Computed values

tetragonal YSc2N3 (I4/mmm) by DFT (PBEsol) (remark: without LO-TO splitting) -> highest Γ-point phonon frequency 588 1/cm
NbNiAl2 (I-4m2) by MACE-MPA-0 (machine-learned potential) (remark: without LO-TO splitting) -> highest Γ-point phonon frequency 354 1/cm